First-principles data

Within r2SCAN, a substitutional In impurity at the Cd site (InCd) (site 4 of 4) in Zn2Cd4Se3Te3 in #156 (1 in 12) is found to have a lattice parameter a of 4.396 Å, a c of 21.62 Å, a ⟨d⟩ from the doped site to its 4 NNs of 2.758 Å and a volume change per atom of 1.163 %.
Pb substituting for In (site 1 of 5) in In5Ga3P8 in P1 (1 in 10) was studied in r2SCAN, where its lattice parameter a equals 4.063 Å, its b lattice parameter equals 7.043 Å, its c equals 14.19 Å, its ⟨d⟩ from the doped site to its 4 NNs equals 2.689 Å and its volume change per atom equals 1.496 %.